Simulation summary

When CuMoPt$_{2}$ in #123 is calculated with DFT (PBEsol), the bulk modulus is 255 GPa.

When Au2Ga2Se3S in Pm is calculated with rVV10, the bulk modulus is 28 GPa.